Simulation summary

RuS in P4/nmm, two-dimensional (2D) nanosheet, 2-layer stack by HSE06+D3(BJ) -> work function 4.87 eV
Li3In2(10-11) surface in R-3m, film thickness 11.7 Å by DFT (r2SCAN) -> work function 3.41 eV
ScTi2N2(010) surface in Immm, film thickness 8.2 Å by hybrid DFT (HSE06) -> work function 2.93 eV
Sc4TiO4Se4(100) surface in C2/m, film thickness 13.1 Å by DFT (r2SCAN) -> work function 4.00 eV
CoNiZnGe in F-43m, (110) surface, 6.0 Å film by hybrid DFT (HSE06) -> work function 4.85 eV
Ta2Nb2CN(11-20) surface in P3m1, film thickness 9.3 Å by DFT-PBEsol -> work function 3.60 eV
Ta2Fe3Co, thin (10-10)-oriented layer, slab thickness of about 12 Å, indexed in the ordered cell, Fe atoms nearest the surface replaced with Ru by HSE03 (remark: doubtful) -> work function 4.38 eV
Zr4Co in Ibam, (110) surface, 10.9 Å film by DFT (LDA) -> work function 3.37 eV
RhGe4(10-10) surface in P3_121, film thickness 14.3 Å by HISS -> work function 4.56 eV
Ca3Mg2Ga4(110) surface in C2/m, film thickness 12.4 Å by hybrid DFT (HSE06) -> work function 3.26 eV
BaIr2As2(101) surface in I4/mmm, film thickness 15.4 Å by DFT (r2SCAN) -> work function 3.79 eV
ScPd4As2(001) surface in P4_2/mnm, film thickness 8.0 Å by DFT (r2SCAN) -> work function 4.73 eV
ordered InP0.6Sb0.4(100) surface in C2, film thickness 4.8 Å by DFT-PBEsol -> work function 4.12 eV
Zr2AlSi2, thin (100)-oriented layer, slab thickness of about 8 Å, indexed in the ordered cell, Al atoms nearest the surface replaced with Ga by DFT-PBEsol -> work function 4.15 eV
Hf4SiP(101) surface in P4/mcc, film thickness 10.1 Å by r2SCAN+SOC -> work function 3.35 eV
FePd2Cu, thin (100)-oriented layer, t_film ≈ 8 Å, surface ∥ parent {110}_tet, Ni replacing the outermost Cu by DFT-PBEsol -> work function 4.84 eV
Ta5Mo4Co(110) surface in P4/mmm, film thickness 6.8 Å by hybrid DFT (HSE06) -> work function 4.81 eV
Sc5GeSe5 in C2/m, (100) surface, 17.1 Å film by TM -> work function 3.77 eV
ZrCoZn in P-62m, (10-10) surface, 17.6 Å film by rVV10 -> work function 4.01 eV
HfAg, (001) film, about 13 Å thick, with Ti for the outermost Hf by v2-sregTM -> work function 4.05 eV
Co2AgAl(11-20) surface in P-6m2, film thickness 6.7 Å by DFT (r2SCAN) -> work function 4.35 eV
Ca2Mg3La(110) surface in P4/mmm, film thickness 11.0 Å by DFT (LDA) -> work function 3.15 eV
Zr2Ti3N5 in Immm, (010) surface, 8.8 Å film by DFT (LDA) -> work function 2.97 eV
TaCo6Al5(010) surface in Cmmm, film thickness 12.2 Å by DFT (r2SCAN) (remark: doubtful) -> work function 4.84 eV
Ag2CuSbSe4(100) surface in I-42m, film thickness 8.6 Å by DFT-PBEsol -> work function 4.90 eV
PtSbAs in P21/c, (001) surface, 12.5 Å film by r2SCAN+SOC -> work function 4.94 eV
ScCu4P2(11-20) surface in R-3m, film thickness 3.9 Å by DFT-PBEsol -> work function 4.52 eV
Pt5Ni4(100) surface in C2/m, film thickness 8.0 Å by hybrid DFT (HSE06) -> work function 4.58 eV
AgIn5(010) surface in Cmmm, film thickness 19.6 Å by r2SCAN+D3(BJ) -> work function 4.17 eV
Ni6In2C(111) surface in Fm-3m, film thickness 17.3 Å by DFT (r2SCAN) -> work function 4.82 eV
VHfTaC3(110) surface in I4mm, film thickness 4.4 Å by r2SCAN+D3(BJ) -> work function 3.27 eV
Ru2Si, thin (010)-oriented layer, around 8 angstroms thick, outermost ruthenium swapped out for palladium by HSE12 -> work function 4.63 eV